NiSb₂Ti₃Zr₃ in P31m; PBEsol; D(E) averaged from about 0.4 eV below to about 0.4 eV above EF: 0.996 states/eV per atom
HfTi2VN4 in P4mm, neutral N vacancy (next to 1 Hf, 1 Ti and 4 V), 32-atom cell, from the pure elements; MACE-MPA-0 (machine-learned potential); defect formation energy: 2.19 eV
Cu₄Mo₃O₁₄W in P1; r²SCAN+rVV10; calculated electronic band gap: 0.63 eV
CLaO in C2/m; r2SCAN; calculated largest spacing between adjacent energy levels near the Fermi level: 3.391 eV; calculated HOMO-LUMO gap: 3.391 eV
Co₂NiTa, (100) slab, ca. 9 Å thick; r2SCAN (remark: doubtful); work function: 4.46 eV
HfInPtRh, (100) slab, about 8 Å thick, with lead in place of the outermost indium; mBEEF; D(E) averaged from about 0.2 eV below to about 0.2 eV above EF: 0.674 states/eV per atom
Tl2TeCl2Br4 in C2/m, (110) surface, 11.9 Å film; r2SCAN; electron affinity: 4.22 eV
CdCs₂I₄ in P2₁/m; DD-RSH-CAM; calculated largest spacing between adjacent energy levels near the Fermi level: 5.506 eV; calculated HOMO-LUMO gap: 5.506 eV